Task: estimate the r2SCAN meta-GGA result for interstitial N at the Σ7 (321)[-111] symmetric tilt grain boundary in CsCl-type NiAl (most favorable interstitial site, 1 solute per 0.92 nm² of boundary) (remark: not checked against measurements).
Answer: ΔE for moving the solute from an interstitial site in bulk NiAl to the segregation site (negative = downhill) -1.15 eV